When an O atom (neighbours Ga at 1.88 Å (which has 4 O), Zn at 1.99 Å (4 O), Zn at 2.00 Å (4 O), Zn at 2.05 Å (4 O); 2.63 Å from the defect) at interstitial H (charge 0; as H on metal; nearest metals Zn at 1.7 Å, In at 2.2 Å, Ga at 2.7 Å, Ga at 3.1 Å and Ga at 3.2 Å) in a-InGaZnO4 is calculated with r²SCAN (remark: a learned potential made the glass; the structure isn't a minimum in HSE06; this form is never the stable one in HSE06), the isotropic hyperfine interaction constant of the ¹⁷O nucleus is -15.3 MHz, the principal ¹⁷O hyperfine coupling constant of smallest magnitude is -2.9 MHz, the intermediate-magnitude principal value of the ¹⁷O hyperfine tensor is -3.0 MHz and the largest-magnitude principal component of the oxygen-17 hyperfine interaction is -40.1 MHz.